First-principles data

formula; symmetry; case; method; remark; result
ordered In0.5Ga0.25Al0.25P; No. 6; -2% uniaxial strain along [010]; HSE; without LO-TO splitting; highest-frequency Γ mode without LO–TO splitting 426 1/cm
Nb5Cr; No. 65; at 20 GPa; HSE; -; DOS within ~0.2 eV of E_F 0.876 states/eV per atom
Sc2RuAl; No. 123; at 1.5 GPa; HSE; -; calculated bandgap energy 0.0 eV
Ca6Se5; No. 12; -; r²SCAN; -; maximum phonon frequency at Γ (simulation cell) 246.5 1/cm
Mg6Pd2Zn; No. 164; -; GGA-PBEsol; -; lowest optical phonon frequency at Γ (imaginary shown as negative) 45.29 1/cm
ordered LaAl0.25Ga0.75; No. 8; +2% biaxial strain in the (001) plane, other dimensions held; HSE; -; "DOS within ~0.2 eV of E_F 0.641 states/eV per atom; E(ε) − E(0) 7.988 meV/atom; avg. in-plane stress (+ = tension) 2.179 GPa"
KBrCl2; R-3m; -; HSE; -; average volume per atom 30 A^3/atom
Ti4NbCo; No. 123; -; HSEsol; -; lowest optical phonon frequency at Γ (imaginary shown as negative) 103.0 1/cm
TiRu3; No. 221; on the lattice of TiCo3; MS-PBEl; -; "DOS within ~0.2 eV of E_F 0.869 states/eV per atom; average Fermi velocity 5.593 10⁵ m/s"
Ti3NbMoSi3; No. 99; -; optB86b-vdW; doubtful: it includes the strain energy of another functional's geometry; formation energy per atom -0.3 eV per atom
BaLaAu2Sn2; No. 164; +1.5% uniaxial strain along [0001]; HSE; -; DOS within ~0.2 eV of E_F 0.558 states/eV per atom
Pt7Ni2; No. 162; at 2.5 GPa; r²SCAN+rVV10; -; average volume per atom 14 A^3/atom
Ti2TaBi; No. 123; -; GGA-PBEsol; -; Debye temperature derived from elastic moduli 314.9 K
C16 Zr2Ni; I4/mcm; +2.25% uniaxial strain along [110], other dimensions held; PET-OMat-S (machine-learned potential); -; "E(ε) − E(0) 3.791 meV/atom; uniaxial normal stress (compression negative) 2.913 GPa"
CoNi2Ga; No. 123; -; PBEsol+SOC; -; magnetic moment 0.5 Bohr magnetons per atom
Ge3Sn3S2Se4; No. 164; -; PET-OMAD-S (machine-learned potential); -; lowest optical phonon frequency at Γ (imaginary shown as negative) -80.57 1/cm